Calculations on the gas-phase reaction WO2(OiPr)2 → WO2(OiPr) + OiPr with CCSD(T)//PBE0-D3(BJ) (remark: not checked against measurements) yield a bond dissociation enthalpy at 298 K of 461.5 kJ/mol.

With PBEsol, we obtain for rock-salt MgO with 1 Be for Mg in 16 formula units ((001) film at -1% biaxial strain, space group Cm) (remark: not checked against measurements) a strain energy relative to the stress-free cell of 3.5 meV per formula unit and a mean in-plane stress (positive if tensile) of -3.1 GPa.

Calculations on the previously adsorbate-free (10-10) face of GaN loaded with 6.1 HCl per square nanometer (surface unit cell of 0.99 nm²) with r²SCAN+rVV10 yield a shift of the vacuum level from the unmodified surface (against the potential deep in the slab) of 1.66 eV.

Calculations on Li4Ba3Sn8 (space group C2/m) (r2SCAN-optimized geometry with lattice parameters b < c < a) with PBEsol + Boltzmann transport with a constant mean free path (remark: not checked against measurements) yield a transverse orbital magnetoresistance Δρ/ρ (averaged over three axes, with field times mean free path at 100 T nm) of 2.8 %, a transverse orbital magnetoresistance Δρ/ρ (averaged over three axes, with field times mean free path at 1000 T nm) of 81 %, a longitudinal orbital magnetoresistance Δρ/ρ (averaged over three axes, with field times mean free path at 100 T nm) of 1.2 % and a longitudinal orbital magnetoresistance Δρ/ρ (averaged over three axes, with field times mean free path at 1000 T nm) of 24 %.